According to HSE06 + transition-state theory with a kT/h prefactor, a Si dangling bond (backed by two N and one O) near the interface of Si4O5N2 on Si(001) (4.1 Å into the amorphous Si4O5N2 from interface 1, total charge 0, reaction: Si-Cl + H2O → Si-OH + HCl) (remark: one path at one site in one model; an end point may not be fully relaxed; the path dips below its start; not checked against measurements) has a decadic logarithm of the forward rate constant in 1/s, corrected for zero-point energy, at 125 °C of 4.2 and a decadic logarithm of the forward rate constant in 1/s, corrected for zero-point energy, at 400 °C of 8.0.
According to HSE06 on r²SCAN geometries, a Zn atom (bonded to 5 O; to 6 O without the defect; 2.28 Å from the defect) at interstitial H (charge -1; as a hydroxyl; nearest metals Zn at 2.2 Å, Zn at 2.3 Å, In at 2.5 Å, In at 2.6 Å and In at 2.7 Å) in a-InGaZnO4 (cooling rate 270 K/ps) (remark: such values missed their lab check; a learned potential made the glass; metals trap two of the electrons, and in HSE06 such forms are almost never as stable as charge +1; includes a lasting rearrangement of the glass) has a zinc-67 quadrupolar coupling C_Q of -18.4 MHz.
At the transition-state theory on optB88-vdW//r²SCAN+rVV10 level, the reaction N-H* + Ru(C6H6)(chd) → N-Ru(C6H6)(chd·H)* (Ru(C6H6)(chd) = (benzene)(1,3-cyclohexadiene)ruthenium) at a full inhibitor layer of acetylacetone (enol) (bound by Hacac + NH2* → C5H7O2* + NH3; 3.4 per nm²), less one molecule per cell, on amorphous Si3N4 with 4.3 NH2 and 4.3 NH per nm² (1.16 nm² cell, gas at 10 Pa) (remark: not checked against measurements; a spectator ligand has slipped on or left its metal; an unconfirmed saddle; its edge-sharing tetrahedra may be unusually reactive; one patch of a glass that a learned potential made; the slab has a lower form; with estimated vibrations) shows a log10 of the first-order rate constant for reaction of the adsorbed species, in s⁻¹, at 250 °C of -9.1.
According to HSE06, aluminum replacing germanium in rutile germanium oxide (charge 0, spin 1/2, about Cs symmetry, nucleus: Ge with 6 O at 1.83 to 2.02 Å, 2.02 Å from the atom with the most spin) has an e²qQ/h of ⁷³Ge of -21.7 MHz, an asymmetry parameter of the electric-field-gradient (EFG) tensor of 0.86, a local spin population from Voronoi analysis of -0.008 electrons, a N_s↑ − N_s↓ in the atom's PAW sphere of -0.002 electrons, a site-projected net spin of p character (PAW sphere) of -0.006 electrons and an integrated d spin density inside the atomic PAW sphere of -0.002 electrons.
According to PBEsol ΔSCF on r²SCAN+rVV10 geometries, a surface Hf atom (bonded to 6 O, and to Cl of the adsorbate; 1.5 Å below the adsorbate-free surface's top heavy atom; one of 2 alike) beside reacted SiCl2 (split into ClSi (on Hf and O) and Cl (on Hf)) on hydroxylated monoclinic HfO2(-111), with 2.3 terminal OH and 2.3 bridging OH per nm² (coverage 0.76 per nm²) (remark: its lab check passed, but had no case like this; its calibration, in a metal, may not carry over; other products may be lower; less sure for a transition metal in a compound) has a Hf 4f7/2 binding energy (referenced to the vacuum level of the adsorbate-free surface, calibrated to one measured line) of 21.06 eV.
According to r²SCAN+rVV10, the reaction Si-H* + Mo(NtBu)2(NMe2)2 → Si-Mo(NtBu)2(NMe2)* + HNMe2 (ligand exchange on a hydrogen-ended surface) on Si(100)-(2×1) with H-Si-Si-H surface dimers (A = 1.18 nm² per surface cell) has a bond distance of the new Mo-Si bond in the product state of 2.62 Å.
At the r2SCAN level, an O atom (bonded to 2 In and 2 Zn; 3.81 Å from the defect) at interstitial H (charge +1; as a hydroxyl; nearest metals Ga at 2.4 Å, In at 2.7 Å, In at 2.8 Å, Ga at 2.9 Å and Zn at 3.0 Å) in non-crystalline In–Ga–Zn oxide with [In]:[Ga]:[Zn] = 2:1:1 (remark: such values missed their lab check; a learned potential made the glass) shows a ¹⁷O quadrupolar coupling constant C_Q of -2.57 MHz and an EFG tensor asymmetry of 0.67.
At the PBEsol level, rutile-type TiO2 with 1 Bi and 1 Ta substituted on the Ti sublattice per 8-formula-unit cell (energetically preferred among the configurations studied, no residual stress, space group No. 8 (Cm), a ≤ b (ideal rutile host axes), monodomain at 0 K with strain held fixed) (remark: the same calculation in r2SCAN+rVV10 missed its lab check; the cell is polar, so this may be a frozen ferroelectric's response; undoped rutile TiO2 comes out much too soft) shows an average static permittivity ⟨ε_s⟩ of 57.0, a static k-value in the a direction of 47.3, an ε_b(0) of 47.3 and a total (ionic + electronic) dielectric constant in the c direction of 76.4.
According to ωB97X-D3(BJ), gaseous RuH2(PhEt) (PhEt: ethylbenzene) has a dipole moment of 3.17 D.
At the ωB97M-V/SMD//B3LYP-D4 with no outer waters level, the aqueous equilibrium [Pt(H2O)4]²⁺ + C2H8N2 ⇌ [Pt(C2H8N2)(H2O)2]²⁺ + 2 H2O (ligand, in any protonation state: ethylenediamine) (remark: this method missed its lab check; the method's mean absolute error on like measurements is 8.1 log units) shows a decadic logarithm of the complexation constant at 25 °C of 35.6 and a ΔG° of reaction at 25 °C of -203.1 kJ mol⁻¹.
At the r2SCAN level, the 180° DW on (31-40) in wurtzite-type ZnS (IDB* model, kink interval 3½ cells, step mechanism: kink motion, biaxial strain (in the plane perpendicular to the polarization axis): +2%) (remark: not checked against measurements) shows a domain wall energy per unit area of 145.4 mJ/m², a domain-wall motion barrier per unit wall area of 56.1 mJ/m² and a polarisation change across the domain wall of 121.1 μC/cm2.
According to r2SCAN, an O atom (bonded to 3 In and 1 Zn at 1.97 to 2.51 Å) in non-crystalline In–Ga–Zn oxide with [In]:[Ga]:[Zn] = 3:1:1 (defect-free, melt-quenched sample 1) (remark: such values missed their lab check; a learned potential made the glass; the sign means little, as η is near 1) has a ¹⁷O quadrupolar coupling constant C_Q of 2.41 MHz and an EFG tensor asymmetry of 0.94.
At the LAK on r²SCAN geometries level, a Zn atom (bonded to 4 O at 1.92 to 2.03 Å) in non-crystalline In–Ga–Zn oxide with [In]:[Ga]:[Zn] = 1:1:4 (defect-free, melt-quenched sample 3) (remark: such values missed their lab check; a learned potential made the glass) shows a zinc-67 quadrupolar coupling C_Q of -18.5 MHz.
According to rev-vdW-DF2, B2 AlSc has an average volume per atom of 19 A^3/atom.
According to RPBE on r²SCAN geometries, a vacancy of Mo in amorphous Mo2C (mean over sites) (remark: not checked against measurements; a learned potential made the glass; sites were chosen for an easy hop of the host's atom) has an activation barrier for an adjacent Mo atom to fill the vacancy of 0.82 eV.
According to transition-state theory on optB88-vdW//r²SCAN+rVV10, the reaction O-H* + Hf(NMe2)4 → O-Hf(NMe2)3* + HNMe2 (Hf(NMe2)4 = tetrakis(dimethylamido)hafnium) at a full inhibitor layer of dichlorodimethylsilane (bound by SiMe2Cl2 + H* → SiC2H6Cl* + HCl; 2.8 per nm²), less one molecule per cell, on amorphous SiO2 with 4.1 OH per nm² (1.45 nm² cell, gas at 10 Pa) (remark: not checked against measurements; from a constrained structure, not a true saddle; one patch of a glass that a learned potential made; the slab has a lower form; with estimated vibrations) has an Arrhenius activation energy for reaction from the adsorbed state (250 °C) of 0.10 eV, a log10 of the first-order rate constant for reaction of the adsorbed species, in s⁻¹, at 250 °C of 8.9, a common logarithm of the rate coefficient for the reverse process (per second) at 250 °C of 2.5 and a base-10 logarithm of the reactive sticking coefficient, 250 °C of -0.8.
According to LAK on r²SCAN geometries, an In atom (neighbours O at 2.05, 2.05, 2.08 and 2.25 Å; nearest metal Ga at 3.03 Å; 1.97 Å from the defect) with the most spin in its sphere at an O vacancy (charge +1; the missing O was bonded to 3 In; nearest metals In at 2.0 Å, In at 2.0 Å, In at 2.4 Å, Ga at 3.2 Å and In at 3.5 Å) in a-InGaO (In:Ga = 1:1) (remark: not checked against measurements; a learned potential made the glass; the isotropic part lacks core polarization; this form is never the stable one in HSE06) has a ¹¹⁵In hyperfine tensor average (A_xx + A_yy + A_zz)/3 of 1949 MHz, a ¹¹⁵In hyperfine coupling tensor principal component (smallest in magnitude) of 1886 MHz, a ¹¹⁵In hyperfine interaction along the principal axis of second-strongest coupling of 1889 MHz and a ¹¹⁵In A-tensor principal value (largest by absolute value) of 2071 MHz.
At the binary-encounter-Bethe (BEB) theory on Hartree-Fock orbitals with an ωB97M-V threshold level, gaseous PbCl2 (name: lead dichloride) (remark: not checked against measurements; too low, as an outer core shell is left out) shows a total ionisation cross section σ_ion for 12 eV electrons of 0.286 Å², a total ionisation cross section σ_ion for 15 eV electrons of 2.04 Å², a total ionisation cross section σ_ion for 20 eV electrons of 4.78 Å², a total ionisation cross section σ_ion for 30 eV electrons of 8.08 Å², a total ionisation cross section σ_ion for 50 eV electrons of 10.3 Å² and a total ionisation cross section σ_ion for 70 eV electrons of 10.5 Å².
According to transition-state theory on rev-vdW-DF2//r²SCAN+rVV10, the reaction O-H* + Mo(PhEt)2 → O-Mo(PhEt)(PhEt·H)* (Mo(PhEt)2 = bis(ethylbenzene)molybdenum) on m-ZrO2(-111) hydroxylated with 4.5 bridging OH nm⁻² (1.33 nm² periodic slab, gas held at 10 Pa) (remark: this method missed its lab check on sticking probabilities; a lower path may exist; with estimated vibrations) has an Arrhenius activation energy for reaction from the adsorbed state (250 °C) of 1.23 eV, a log10 of the first-order rate constant for reaction of the adsorbed species, in s⁻¹, at 250 °C of 1.2, a common logarithm of the rate coefficient for the reverse process (per second) at 250 °C of 5.8 and a base-10 logarithm of the per-site forward rate in s⁻¹ at 250 °C, assuming no reverse reaction of -5.5.
According to r²SCAN+rVV10, the reaction Al-N + H2O → Al-OH + H-N of one molecule with one Al-N bond in non-crystalline AlN (post-reaction configuration for one typical 1.87 Å bond, original first shell of the attacked Al: 4 N, of the leaving N: 3 Al at 110° and 114° to the bond) (remark: a learned potential made the glass; other bonds change too; the molecule falls apart with no barrier; the attacked bond doesn't fully break) has a Bader charge on the attacked Al atom of 2.45 e, an atoms-in-molecules (AIM) net charge of the leaving nitrogen of -1.97 e, a Bader charge of the molecule-derived O of -1.54 e and a Bader charge on the transferred H atom of 0.33 e.
According to r2SCAN, dissolved Al in ZrN (Fm-3m) (rich limits set by the pure elements or spontaneous vacancies, ignoring other compounds) (remark: not checked against measurements) has an equilibrium activation energy for diffusion by the interstitial mechanism, relative to its most stable site (Zr-rich limit) of 8.37 eV and an equilibrium activation energy for diffusion by the interstitial mechanism, relative to its most stable site (N-rich limit) of 10.59 eV.
According to r²SCAN ΔSCF on r²SCAN+rVV10 geometries, a Cl atom (bonded to Hf, and to Mo of the surface; one of 3 alike) of intact adsorbed HfCl4 on bare (110)-oriented molybdenum surface (adsorbate coverage of 0.89 per nm²) (remark: its lab check passed, but had no case like this) has a binding energy of the Cl 2p3/2 photoemission line (zero at the Fermi level, calibrated using one measured line) of 199.07 eV.
According to r²SCAN-D4/SMD//B3LYP-D4, the aqueous cleavage of the Si-Si bond of Si(OH)3-SiH3 (a cluster model of silicon) by HF with acetic acid (3 further explicit waters, etchant at 1 mol/L, its parts already together, associative path) (remark: this method missed its lab check) has a Gibbs free energy barrier at 25 °C (largest rise from the reactants or any preceding minimum) of 67.2 kJ mol⁻¹ and a lg(k/s⁻¹) per bond from Eyring theory at 25 °C and c(preassociated etchant) = 1 mol/L of 1.0.
According to transition-state theory on optB88-vdW//r²SCAN+rVV10 (no better than guessing on published processes), the initial uptake of tricarbonyl(trimethylenemethane)ruthenium after the inhibitor aniline (100 Pa; a layer with a one-molecule gap in each cell wherever it stays) on bare Ru(0001) versus amorphous Si2N2O with 1.7 NH2, 3.4 OH and 3.4 NH per nm² (precursor at 10 Pa) (remark: r2SCAN+rVV10 missed its lab check on sticking probabilities; first steps on ideal surfaces, not a film's selectivity; one patch of a glass that a learned potential made; the limits are for a further step that takes 1 s or no time; the slab has a lower form; this approach missed its lab check on selectivity; uptake on Ru(0001) may be too high) has a lower limit of log_10[R_uptake(Ru(0001))/R_uptake(Si2N2O)] at 150 °C of 6.9, a lower limit of log_10[R_uptake(Ru(0001))/R_uptake(Si2N2O)] at 250 °C of 6.5, a lower limit of log_10[R_uptake(Ru(0001))/R_uptake(Si2N2O)] at 350 °C of 6.2, a log10(uptake rate on Ru(0001) / uptake rate on Si2N2O) at 150 °C, upper limit of 10.9, a log10(uptake rate on Ru(0001) / uptake rate on Si2N2O) at 250 °C, upper limit of 11.8 and a log10(uptake rate on Ru(0001) / uptake rate on Si2N2O) at 350 °C, upper limit of 10.5.
According to HSE06 (partly with r²SCAN force constants) + T-matrix and Boltzmann transport, antimony replacing indium in bixbyite indium sesquioxide (Ia-3) (In site with S6 symmetry, charge state +2, free-carrier scattering neglected, defect concentration 1 × 10²⁰ cm⁻³, at 300 K, within the RTA) (remark: the same calculation in r2SCAN missed its lab check on dopants that give free carriers; the defect's scattering is probably a little low) has a frequency below which phonons contribute 50% of κ_L of 1.5 THz and a phonon mean free path at 50% cumulative thermal conductivity of 130 nm.
According to HSE06, C on O's site in β-Ga2O3 (C2/m) (charge +1, spin 1/2, on the O site with 3 Ga at a mean 1.87 Å, about Cs symmetry, nucleus: Ga with 3 O at 1.83 to 1.91 Å and 1 C at 1.97 Å, 1.97 Å from the atom with the most spin, mean of 2 alike) (remark: this charge is never the stable one) has a C_Q(⁶⁹Ga) of -33.3 MHz, an asymmetry parameter of the electric-field-gradient (EFG) tensor of 0.60, a local spin population from Voronoi analysis of 0.016 electrons, a site-projected net spin of p character (PAW sphere) of 0.005 electrons and an integrated d spin density inside the atomic PAW sphere of 0.009 electrons.
At the transition-state theory on ωB97M-V//r²SCAN+rVV10 with a CCSD(T) cluster correction level, the reaction SiH3* → SiH* + H2(g) (elimination from an adsorbed fragment; the group's H leaves with one of its own H atoms) at two bonded surface atoms (Ge-SiH3 and Ge-H) on H-terminated Si(110) except at the reaction site (A = 1.25 nm² per surface cell) (remark: not checked against measurements) shows a log10 of the rate constant in s⁻¹ at 400 °C of -3.3, a log10 of the rate constant in s⁻¹ at 600 °C of 0.6, a log10 of the rate constant in s⁻¹ at 800 °C of 3.0 and a log10 of the rate constant in s⁻¹ at 1000 °C of 4.7.
At the LDA level, dual cation-doped m-Hf0.5Zr0.5O2 (P21/c) with Al on 6.25% and Sc on 6.25% of cation sites and charge-compensating vacancies on 3.12% of O sites (cell and ions relaxed to zero stress, single Hf14Zr14Al2Sc2O62 SQS cell) (remark: not checked against measurements; a more distorted form of the stress-free polar phase is lower) shows an energy relative to the polar o-phase (Pca2_1) of -40.4 meV per formula unit.
According to harmonic transition-state theory on rev-vdW-DF2, the reaction SiCl3OCH(CH3)2* → CH3CH(CH3)O* + SiCl3* on Si-terminated C54-TiSi2(111) (remark: this method missed its lab check on barriers; only an estimate, as no saddle converged) has a log10 of the forward rate constant in s⁻¹ at 200 °C of -1.2, a log10 of the forward rate constant in s⁻¹ at 300 °C of 1.0, a log10 of the forward rate constant in s⁻¹ at 400 °C of 2.5, a lg(k_rev/s⁻¹) at 300 °C, site-normalised, unit coverages of -3.0 and a log10 of the reactive uptake coefficient per gas-surface collision at T = 300 °C of -11.7.
At the RPBE on r²SCAN geometries level, H interstitial at the (111) coherent twin boundary in ruthenium metal (Fm-3m) (remark: not checked against measurements) shows a minimum segregation energy over the fault sites (E_seg < 0 when bound) of 0.154 eV and a minimum segregation energy among sites near the fault, negative if attractive of 0.015 eV.
According to r2SCAN, the W-W contact between bcc (110) faces with interfacial C at 12.3 at/nm² (written bottom/top, parallel close-packed rows) (remark: an idealized interface) has a mean net atomic charge of interlayer C (Bader analysis) of -1.47 e and a minimum C-W distance of 2.12 Å.
At the optB88-vdW//rev-vdW-DF2 level, SiBr2Cl2 on the Si-terminated (110) surface of Mo5Si3 (remark: the same calculation in rev-vdW-DF2 missed its lab check) shows a chemisorption or physisorption energy (negative if bound) of -0.59 eV and a formation energy relative to HCl(g), SiH4(g), HBr(g) and H2(g) of -3.75 eV.